DFT results

compound & space group & system & method & remark & result & measured \\
\hline
rhombohedral BaCa₂As₂O₈ & R3̄, no. 148 & neutral As vacancy (VAs), relative to the pure elements, supercell of 26 atoms & optB88-vdW & doubtful: it includes the strain energy of another functional's geometry & formation energy 7.77 eV & - \\
monoclinic BaCa₂Mg₉ & C2/m, no. 12 & - & HSE06 & - & density of states within about 0.4 eV of the Fermi level 0.521 states/eV per atom & - \\
tetragonal CrFe₂Ni₅ & I4/mmm, no. 139 & - & WC & doubtful & density of states within about 0.4 eV of the Fermi level 0.993 states/eV per atom; spin polarisation near the Fermi level -53.93 %; largest spin moment on one atom 2.542 μB & - \\
tetragonal CuPN₂ & I4̄2d, no. 122 & Pt on the P site (PtP), 10% Pt substitution & HSE06 & - & calculated widest gap near the Fermi level 1.621 eV; calculated gap between filled and empty levels 0.803 eV; net spin moment of the cell 1 μB; largest spin moment on one atom 0.391 μB & - \\
tetragonal W₂Rh₉Zn & P4/mmm, no. 123 & - & r2SCAN+SOC & - & density of states within about 0.4 eV of the Fermi level 0.723 states/eV per atom & - \\
Sn2Zr3Se8 & C2/m & Ge substituting for Sn, 1 in 4 & LDA & - & calculated widest gap near the Fermi level 0.394 eV; calculated gap between filled and empty levels 0.394 eV & - \\
AuCoS2 & P2/c & - & HSE06 & - & calculated widest gap near the Fermi level 0.762 eV; calculated gap between filled and empty levels 0.762 eV & - \\
Nb4AsP3 & Pmm2 & Ti substituting for Nb (site 1 of 6), 1 in 16 & SevenNet-l3i5 (machine-learned potential) & - & substitution energy -0.24 eV & - \\
trigonal NaLi₂LaP₂(112̄0) surface & P3̄m1, no. 164 & 10.7 Å thick film & r²SCAN & - & surface energy 0.95 J/m2 & - \\
tetragonal TaNb₄Ge₃(101) surface & I4/mcm, no. 140 & 9.1 Å thick film & PET-OMAD-S (machine-learned potential) & - & surface energy 2.04 J/m2 & - \\
orthorhombic Ba₇Al₄Ge₉ & Fmm2, no. 42 & neutral Ge vacancy (VGe) (site 2 of 5), 40-site supercell & GGA-PBEsol & - & density of states within about 0.4 eV of the Fermi level 0.387 states/eV per atom & - \\
tetragonal Ta₄Ru₃Al & P4/mmm, no. 123 & - & PET-OMAD-S (machine-learned potential) & - & volume 15.8 Å³/atom & - \\
trigonal TiNbCAs & P3̄m1, no. 164 & - & optB88-vdW & doubtful: it includes the strain energy of another functional's geometry & formation energy -0.87 eV/atom & - \\
NiTe5 & P2/m & - & HSE06 & - & calculated band gap 0.00 eV & - \\
NbWAl10 & P312 & Cd substituting for Al (site 2 of 5), 1 in 40 & r²SCAN & - & density of states within about 0.4 eV of the Fermi level 0.379 states/eV per atom & - \\
orthorhombic Ru₃GaAl₂ & Cmmm, no. 65 & neutral Ga vacancy (VGa), 24-site supercell & r²SCAN & - & density of states within about 0.4 eV of the Fermi level 0.895 states/eV per atom & - \\
Ti2Ni2GeSi & Pmc21 & (110) surface, 9.7 Å film & BEEF-vdW & - & work function 5.16 eV & - \\
rhombohedral Fe₃AlGe & R3̄m, no. 166 & - & MACE-MPA-0 (machine-learned potential) & - & elastic constant C44 46.56 GPa; Poisson's ratio (Hill average) 0.283; longitudinal speed of sound in a polycrystal 5.310 km/s; transverse speed of sound in a polycrystal 2.922 km/s; elastic Debye temperature 408.9 K & - \\
orthorhombic Sr₂NiZn₃Ga₄ & C222, no. 21 & Hg on the Ga site (HgGa) (site 1 of 3), 1/12 substitution & GGA-PBEsol & - & substitution energy 0.20 eV & - \\
tetragonal Zr₂TiGeO₈ & I4̄, no. 82 & Sb on the Ge site (SbGe), 1/4 substitution & GGA-PBEsol & - & net spin moment of the cell 1 μB; largest spin moment on one atom 0.161 μB & - \\
trigonal TaWC & P3̄m1, no. 164 & - & GGA-PBEsol & - & formation energy -0.36 eV/atom & - \\
tetragonal AgCu₉(101) surface & P4/m, no. 83 & 12.2 Å thick film & SOGGA & doubtful: it includes the strain energy of another functional's geometry & surface energy 1.95 J/m2 & - \\
tetragonal TiTaC₂ & P4mm, no. 99 & - & optB88-vdW & - & density of states within about 0.4 eV of the Fermi level 0.296 states/eV per atom & - \\
In4Ga2Te3Se3 & P3m1 & neutral Ga-on-Se antisite (site 2 of 3), 36-atom cell & r2SCAN+D3(BJ) & - & net spin moment of the cell 1 μB; largest spin moment on one atom 0.180 μB & - \\
InSiS₃ & - & 2D slab & LDA & - & electron affinity 4.83 eV & - \\
trigonal Cs₂SrMnBr₆ & P3̄m1, no. 164 & - & LDA & - & largest spin moment on one atom 4.480 μB & - \\
tetragonal MgLa₂Cu₃Zn₄ & P4̄m2, no. 115 & neutral Zn vacancy (VZn) (site 2 of 3), relative to the pure elements, supercell of 40 atoms & SCAN+rVV10 & doubtful: it includes the strain energy of another functional's geometry & formation energy 1.37 eV & - \\
cubic UO₂ & Fm3̄m, no. 225 & - & LDA+U & - & largest spin moment on one atom 2.004 μB & ordered moment = 1.78 μB (fluorite, single crystal, for U, 5 K, neutron diffraction) \\
tetragonal Li₂TlAsS₄(100) surface & I4̄2m, no. 121 & 16.5 Å thick film & rev-vdW-DF2 & - & electron affinity 4.54 eV & - \\
orthorhombic CoC₄N₂H₄Cl₂ & Cmmm, no. 65 & 2D slab, 1L nanosheet & HSE06 & - & calculated band gap 2.69 eV & - \\
monoclinic Co₂Ni₃PtSi₆ & Pm, no. 6 & - & BEEF-vdW & - & calculated band gap 0.00 eV & - \\
TiRu4NiAl2 & R-3m & - & GGA-PBEsol & - & density of states within about 0.4 eV of the Fermi level 0.704 states/eV per atom & - \\